{"compound": "8H-SiC", "space_group": "P63mc, #186", "system": "under uniaxial strain of -1.5% in the [0001] direction", "measured": "unstrained SiC (3C, F-43m): smallest direct gap = 6.0 eV (298 K)", "method": "HSE06 hybrid DFT", "calculated direct band gap [eV]": 3.880}
{"compound": "Li2AlIrO4", "space_group": "P2/m, #10", "method": "DFT (PBEsol)", "calculated direct band gap [eV]": 1.738}
{"compound": "Cs3OI", "space_group": "Pm-3m", "system": "on the lattice of Rb3OI", "method": "r2SCAN meta-GGA", "calculated direct band gap [eV]": 0.879}
{"compound": "Ba4Y3LuO10", "space_group": "Cm, #8", "system": "ε_biax = -2% in the (010) plane", "method": "HSE06 hybrid DFT", "calculated direct band gap [eV]": 4.040}
{"compound": "PbGe2Si2", "space_group": "R3m, #160", "system": "lattice parameters set to SnGe2Si2 values", "method": "HISS", "remark": "doubtful", "calculated direct band gap [eV]": 0.346}
{"compound": "Al5C3N", "space_group": "P63mc", "system": "+3% biaxial strain in the (10-10) plane", "method": "r2SCAN+D3(BJ)-ATM", "calculated direct band gap [eV]": 1.910}
{"compound": "MgGa2Se2Te2", "space_group": "C2, #5", "system": "ε_biax = +2% in the (100) plane", "method": "HSE06 hybrid DFT", "calculated direct band gap [eV]": 2.219}
{"compound": "LiYAuIn", "space_group": "F-43m, #216", "method": "M06-SX", "calculated direct band gap [eV]": 1.265}
{"compound": "CdV2O6", "space_group": "C2/m", "system": "on the lattice of ZnV2O6", "method": "DD-RSH-CAM", "calculated direct band gap [eV]": 5.405}
{"compound": "CdZn5SSe5", "space_group": "Cm, #8", "system": "under +2.4% shear between [001] and [010]", "method": "DD-r2SCANH", "calculated direct band gap [eV]": 2.798}
{"compound": "Ruddlesden-Popper Ba2SnO4", "space_group": "I4/mmm, #139", "system": "ε_biax = -0.8% in the (001) plane", "method": "HSE06 hybrid DFT", "calculated direct band gap [eV]": 4.781}
{"compound": "YHBrI", "space_group": "P63mc, #186", "system": "+2% [0001] uniaxial strain, lateral dimensions fixed", "method": "RS-DDH", "calculated direct band gap [eV]": 4.821}
{"compound": "AuAsCO", "space_group": "P21/m, #11", "method": "DFT-LDA", "remark": "doubtful: the gap is so narrow that the bands may be crossed or inverted", "calculated direct band gap [eV]": 0.662}
{"compound": "CuBC4N4", "space_group": "P-43m, #215", "system": "ε_biax = -1.6% in the (001) plane", "method": "HSE06 hybrid DFT", "calculated direct band gap [eV]": 4.960}
{"compound": "wolframite-type GaTaO4", "system": "under uniaxial strain of +1% in the [100] direction", "method": "DFT (PBEsol)", "calculated direct band gap [eV]": 3.687}
{"compound": "RbCN", "space_group": "Pmmn, #59", "system": "lattice parameters set to KCN values", "method": "DFT-LDA", "calculated direct band gap [eV]": 4.795}